| Compound | Space group | System | Theory | Remark | Result |
|---|---|---|---|---|---|
| gas-phase dissociative electron attachment e⁻ + InF3(OMe2) → InF2(OMe2) + F⁻ | - | - | PBE0-D3(BJ)//ωB97X-D3(BJ) | not checked against measurements | thermochemical threshold energy at 0 K 1.33 eV |
| SnHgCa | #186 | - | DFT-r2SCAN | - | lattice constant a 4.833 Å; lattice constant c 7.812 Å |
| silicon | #227 | (110)[001] shear loading, all other σ_ij = 0 | DFT-r2SCAN | - | strain normal to the plane (at 1.4% shear strain) 0.0 %; strain normal to the plane (at 3.5% shear strain) 0.0 %; strain normal to the plane (at 7% shear strain) 0.1 %; strain normal to the plane (at 10.5% shear strain) 0.2 %; strain normal to the plane (at 14% shear strain) 0.3 %; strain normal to the plane (at 17.5% shear strain) 0.4 % |
| gaseous SbCl2(NHMe) | - | name: dichloro(methylamido)antimony | ωB97M-V//ωB97X-D3(BJ) | not checked against measurements; the ion is at best metastable | adiabatic ionization energy 8.66 eV |
| wurtzite GaN with Mg on 25% of the cation sites and Si on 25% of the cation sites | - | stress-free, one quasi-random Ga24Mg12Si12N48 cell | r²SCAN+rVV10 | not checked against measurements | longitudinal sound speed along c at open circuit 8.78 km/s |
| H at an O vacancy site in amorphous In Zn oxide with In and Zn in the atomic ratio 5:1 | - | charge: +1, H–In bonds: 1.83 Å and 2.20 Å, nearest O to H: 2.75 Å | DFT-r2SCAN | a learned potential made the glass; this method's wavenumbers just missed their lab check | highest harmonic wavenumber of H 1363 cm-1; Bader charge of H -0.45 e |
| Pt2Si | I4/mmm | Pt on Si's site paired with one Si vacancy | RPBE | the same calculation in r2SCAN missed its lab check on diffusion in compounds | effective formation energy (stoichiometric crystal at 300 °C) 3.79 eV |
| Ir(111) with a terrace F coverage of 1.0 nm⁻² | - | etch step *IrF3 + *F → IrF4(g) (the Ir is an adatom, and takes F from the terrace), 1.02 nm² slab cell | transition-state theory on r²SCAN+rVV10 | not checked against measurements; a higher saddle may lie on the way; a structure isn't fully relaxed; the products lie above the transition state | log10 of the rate constant of crossing the barrier in s⁻¹ (25 °C) -0.7; log10 of the rate constant of crossing the barrier in s⁻¹ (250 °C) 4.9; log10 of the rate constant of crossing the barrier in s⁻¹ (600 °C) 8.0 |
| gaseous Ni2(C5H5)2(CO)2 | - | from the crystal with space group P-1, 4 formula units per primitive cell, an ordered model of a disordered crystal | r²SCAN on an unrelaxed geometry taken from a crystal | - | energy of the S = 1 state relative to the S = 0 state 116 kJ/mol; energy of the S = 2 state relative to the S = 0 state 352 kJ/mol; energy of the S = 3 state relative to the S = 0 state 658 kJ/mol |
| (112̄0) slab in vacuum with 10 cation layers cleaved from bulk wurtzite GaN (space group P6_3mc) | - | HF adsorbed on both faces, 3 per 29 Å² on each | one-shot HSE06 on r²SCAN+rVV10 orbitals and geometries | this method missed its lab check; some molecules are loosely bound and turn easily; sensitive to the arrangement of H; the k-mesh can miss a band edge | ionisation energy (from the bulk band edge, face with the higher vacuum level) 8.31 eV; ionisation energy (from the bulk band edge, face with the lower vacuum level) 7.04 eV |
| α-cristobalite SiO2(101) with 4.9 single silanols per nm² | - | etch step (*CH2)(*O)2SiF + HF(g) + NH3(g) → (*CH2)(*O)SiF2 + *OH + NH3(g) (HF breaking the Si-O back bond, with NH3 as the proton's relay; CH2 in place of one of the site's O neighbours), 1.63 nm² cell | HSE06-D3(BJ)//r²SCAN+rVV10 with a CCSD(T) cluster correction | not checked against measurements | reaction energy (from the separated reactants to the separated products) 0.28 eV; reaction energy (from the separated reactants to the adsorbed products, before desorption) -0.27 eV |
| gaseous CF2 | - | name: difluorocarbene | ωB97M-V//ωB97X-D3(BJ) | - | C 2p share of the extra electron's orbital in the relaxed anion 81 %; F 2p share of the extra electron's orbital in the relaxed anion 17 %; root-mean-square radius of the extra electron's orbital in the relaxed anion 1.4 Å |